4H-silicon carbide, palladium on the silicon site, 4H polytype, charge 0, spin 1, on the hexagonal site of Si, about Cs symmetry, nucleus: C with 4 Si at 1.88 to 1.89 Å, 4.75 Å from the atom with the most spin, mean of 6 alike | DD-PBE0 on HSE06 geometries (remark: the ground state is unsure) | isotropic ¹³C hyperfine coupling constant: 5.38 MHz | b(¹³C) (where A∥ = a + 2b): 1.02 MHz | net unpaired spin inside the atomic Voronoi polyhedron: 0.018 electrons
C (carbon) (No. 227), substitutional iron atom, charge +1, spin 1/2, about D2d symmetry, nucleus: C with 4 C at 1.51 to 1.55 Å, 2.56 Å from the atom with the most spin, mean of 8 alike | r2SCAN on HSE06 geometries (remark: in a test radical the isotropic part was over 25% off the all-electron value) | isotropic ¹³C hyperfine coupling constant: 4.40 MHz | b(¹³C) (where A∥ = a + 2b): 1.37 MHz